We ran HSE on the (100) surface of HfNiSi3 (Cmmm) (7.7 Å film) and found that its density of states within about 0.2 eV of the Fermi energy is 0.258 states/eV per atom. We ran GAM on Sn substituting for In (next to 1 As and 3 Sb) in In2Al4AsSb5 (P1) (1 in 4) (remark: doubtful: it includes the strain energy of another functional's geometry) and found that its ΔE_sub is 0.5 eV. When ScAu₂Si (1 1 0) (Cmcm) (11.1 Å thick layer) is calculated with optPBE-vdW, the density of states within about 0.2 eV of the Fermi energy is 0.546 states/eV per atom. When Al8P3As4Sb (Pm) is calculated with HSE, the unit-cell parameter a is 6.560 Å, the unit cell dimension b is 3.998 Å and the unit-cell edge length c is 13.87 Å. When Ag substituting for Pd (site 1 of 4) in PtPd9Zn2 (P4/mmm) (1 in 36) is calculated with r²SCAN+SOC, the density of states within about 0.4 eV of the Fermi energy is 0.970 states/eV per atom. When V(Pd)⁰ in Rh₂PdSb (I4/mmm) (32-atom supercell, elemental reference states) is calculated with PET-OMat-S (machine-learned potential), the E_f is 0.3 eV. We ran mBEEF on CsCuSe (1 0 0) (Cmcm) (10.9 Å thick layer) (remark: doubtful: it includes the strain energy of another functional's geometry) and found that its surface energy σ is 0.3 J m⁻². We ran GGA-PBEsol on Sc(Pu) in PuRu₂Si₂ (I4/mmm) (1 in every 5 substituted) and found that its density of states within about 0.4 eV of the Fermi energy is 1.506 states/eV per atom, its degree of spin polarisation around E_F is 63.02 %, its total magnetization of the cell is 20.13 Bohr magnetons and its maximum atom-resolved spin moment is 4.795 Bohr magnetons. When Ba2SrFeO6 (I4/m) is calculated with PET-OMat-S (machine-learned potential) (remark: without LO-TO splitting), the highest Γ-point phonon frequency is 618 1/cm. We ran HSE06+D3 on a sheet of LuH₂Br (R-3m) (1L) and found that its E_vac − E_CBM is 2.8 eV. When Ti(Rh)⁰ in TiRh₄Zn₂Ge (P4/mmm) (calculated in a cell of 32 atoms) is calculated with r²SCAN+D3(BJ), the density of states within about 0.4 eV of the Fermi energy is 0.422 states/eV per atom. We ran r²SCAN on Zr₃TaC₂N₂ (11-20) (R-3m) (4.8 Å thick layer) and found that its surface energy σ is 3.3 J m⁻². When Mo2P3 (C2/m) is calculated with GGA-PBEsol, the V/N is 15 Å³ per atom. We ran r²SCAN+D3(BJ) on CdSnBiSb (I2₁2₁2₁) and found that its calculated E_gap is 0.0 eV. When the (11-20) surface of Co3Al (P-6m2) (6.4 Å film) is calculated with PET-OMat-S (machine-learned potential), the surface energy σ is 2.0 J m⁻². We ran optPBE-vdW on O(N) (site 3 of 3) in WMo₄N₅ (P-6m2) (1 in every 20 substituted) (remark: doubtful: it includes the strain energy of another functional's geometry) and found that its ΔE_sub is -0.6 eV. We ran vdW-DF3-opt1 on GeSi₂ (P2/m) and found that its calculated largest spacing between adjacent energy levels near the Fermi level is 0.510 eV and its calculated HOMO-LUMO gap is 0.510 eV. When the (11-20) surface of MgO (P63mc) (4.9 Å film) is calculated with DFT-LDA (remark: doubtful: it includes the strain energy of another functional's geometry), the surface energy σ is 1.6 J m⁻². In the lab, MgO (Fm-3m) shows a surface energy of 1.2 J/m² (single crystal, solid-vapour). We ran GGA-PBEsol on the (11-20) surface of Co6PdNi (P3m1) (3.8 Å film) and found that its surface energy σ is 2.7 J m⁻². When the (11-20) surface of Mg2Cd3S3Se2 (R3m) (6.2 Å film) is calculated with PBEsol+D3 (remark: doubtful: it includes the strain energy of another functional's geometry), the surface energy σ is 0.7 J m⁻². We ran GGA-PBEsol on ScIr₂In (P4/mmm) and found that its density of states within about 0.4 eV of the Fermi energy is 0.228 states/eV per atom. When Mg(In)⁰ in Mg₂InN (R-3m) (28-atom supercell, elemental reference states) is calculated with GGA-PBEsol, the E_f is 0.1 eV. We ran DFT-LDA on Zr3InC (Pm-3m) and found that its ΔE_f is -0.6 eV/atom. We ran PET-OMat-S (machine-learned potential) on SrPd₂Sb (1 0 0) (Pnma) (7.8 Å thick layer) and found that its surface energy σ is 0.8 J m⁻².